| Formula | Space group | System | Functional | Remark | Result |
|---|---|---|---|---|---|
| tetragonal Hf1 Ir1 Rh2 | P4/mmm | - | hybrid DFT (HSE06) | doubtful: it includes the strain energy of another functional's geometry | formation enthalpy -0.92 eV atom⁻¹ |
| trigonal Cu1 Mg6 Pd2 | P-3m1 | - | PET-MAD-S 1.6 (machine-learned potential) | - | volume 17.4 Å³ per atom |
| orthorhombic S1 Se2 Sn4 Te1 | Cmmm | - | DFT (PBEsol) | - | lowest zone-centre optic mode frequency (negative when imaginary) 24.52 cm⁻¹ |
| orthorhombic Hg1 Se2 Zn1 | Pmn21 | - | DFT (r2SCAN) | without LO-TO splitting | highest optical phonon frequency at Γ 214 cm⁻¹ |
| orthorhombic Co6 Cr3 Ga1 In2 | Immm | - | PBEsol+DMFT | - | computed bandgap 0.00 eV |
| orthorhombic Al1 B2 N3 | Cmc21 | at a pressure of 12 GPa | DFT (r2SCAN) | - | unit-cell parameter a 2.687 Å; lattice parameter b 14.49 Å; unit cell dimension c 4.289 Å; theoretical density 3.603 g/cm^3; average nearest-neighbour interatomic distance 1.594 Å; distance from boron to the closest atom in its first coordination shell 1.544 Å |
| rhombohedral C1 Sn1 Ti2 | R-3m | - | DFT (LDA) | - | density of states within about 0.2 eV of the Fermi energy 0.610 states/eV per atom; average electron speed at the Fermi level 3.779 10⁵ m/s |
| B11 TiAu | - | - | MACE-MPA-0 (machine-learned potential) | - | formation enthalpy -0.43 eV atom⁻¹ |